Simulation summary

1. AuInO₂ (space group No. 194), on the lattice of AuBiO2: HSE06 hybrid DFT (remark: doubtful) theoretical band gap 0.58 eV
2. nickel oxide (space group No. 225), no spin: HSEsol theoretical band gap 0.00 eV; vs measured: NiO (NaCl type, Fm-3m): band gap 4.0 eV